Osmium hopping between interstitial positions in MoP (P-6m2) was studied in r²SCAN, where its Bader atomic charge of osmium in the transition-state configuration equals -0.37 e, its μ(Os) at the transition state equals 0 Bohr magnetons, its relaxation volume ΔV_rel at the transition state equals 25.4 Å³, its shortest Os-P interatomic distance at the saddle point equals 2.18 Å and its shortest Os-Mo interatomic distance at the saddle point equals 2.23 Å.
Vacancy-mediated osmium diffusion in WSi2 (I4/mmm) (substituting for W, as a complex with a vacant W site) was studied in r²SCAN, where its osmium Bader net charge in the minimum-energy state equals -1.18 e, its μ(Os) in the lowest-energy state equals 0 Bohr magnetons, its ground-state relaxation volume equals -4.7 Å³, its shortest Os-Si distance in the lowest-energy state equals 2.59 Å and its shortest Os-W distance in the lowest-energy state equals 3.18 Å.
Within r²SCAN, the Os_Al defect in TiAlN2 (I41/amd) (chemically ordered alloy) is found to have a q_Bader(Os) of 1.04 e, a magnetic moment on the Os atom of 0 Bohr magnetons, a relaxation volume of 3.1 Å³ and a d_min(Os-N) of 2.11 Å.
Vacancy-mediated osmium diffusion in RuTi (Pm-3m) (substituting for Ru, as a complex with a vacant Ru site) was studied in r²SCAN, where its osmium Bader net charge in the minimum-energy state equals -2.01 e, its μ(Os) in the lowest-energy state equals 0 Bohr magnetons, its ground-state relaxation volume equals -3.1 Å³, its shortest Os-Ti distance in the lowest-energy state equals 2.63 Å and its shortest Os-Ru distance in the lowest-energy state equals 3.07 Å.